DFT results

With r2SCAN, for the best-conducting or the mean polarisation, we obtain for Li3BaHg2 (P6/mmm) a lowest plasmon excitation energy (polarization-averaged or polarized along the best-conducting direction) of 4.35 eV.
With r2SCAN, for the best-conducting or the mean polarisation, we obtain for B2 Ca1 Co2 (No. 70) (remark: above a zero of ε1 at 0.30 eV that is too damped to count) a lowest plasmon excitation energy (polarization-averaged or polarized along the best-conducting direction) of 13.09 eV.
Calculations on Lu2 Pd1 Pt1 (No. 225) with r2SCAN, for the best-conducting or the mean polarisation yield a lowest plasmon excitation energy (polarization-averaged or polarized along the best-conducting direction) of 11.48 eV.
Calculations on Ba2 Hg1 (No. 139) with r2SCAN+rVV10, for the best-conducting or the mean polarisation yield a lowest plasmon excitation energy (polarization-averaged or polarized along the best-conducting direction) of 6.24 eV.
Calculations on Li1 Sc4 Se5 (No. 87) with r2SCAN+rVV10, for the best-conducting or the mean polarisation yield a lowest plasmon excitation energy (polarization-averaged or polarized along the best-conducting direction) of 1.96 eV.
Calculations on Be15 Cu8 Ti6 (No. 225) with r2SCAN, for the best-conducting or the mean polarisation (remark: above a zero of ε1 at 0.74 eV that is too damped to count) yield a lowest plasmon excitation energy (polarization-averaged or polarized along the best-conducting direction) of 16.82 eV.
Calculations on Lu1 Pt2 Si2 (No. 139) with r2SCAN, for the best-conducting or the mean polarisation (remark: above a zero of ε1 at 2.92 eV that is too damped to count) yield a lowest plasmon excitation energy (polarization-averaged or polarized along the best-conducting direction) of 17.11 eV.
With r2SCAN, for the best-conducting or the mean polarisation, we obtain for In1 Ni1 Y1 (No. 189) (remark: above a zero of ε1 at 1.24 eV that is too damped to count) a lowest plasmon excitation energy (polarization-averaged or polarized along the best-conducting direction) of 13.79 eV.
Calculations on Cd1 Ga1 Pt2 (No. 123) with r2SCAN, for the best-conducting or the mean polarisation yield a lowest plasmon excitation energy (polarization-averaged or polarized along the best-conducting direction) of 14.54 eV.
Calculations on Cd1 Hg5 Li2 Mg2 (No. 123) with r2SCAN, for the best-conducting or the mean polarisation yield a lowest plasmon excitation energy (polarization-averaged or polarized along the best-conducting direction) of 7.62 eV.
With r2SCAN+rVV10, for the best-conducting or the mean polarisation, we obtain for Ca3SbF4 (P4/mmm) a lowest plasmon excitation energy (polarization-averaged or polarized along the best-conducting direction) of 2.48 eV.
With r2SCAN+rVV10, for the best-conducting or the mean polarisation, we obtain for Pt1 Y1 Zn1 (No. 62) a lowest plasmon excitation energy (polarization-averaged or polarized along the best-conducting direction) of 13.19 eV.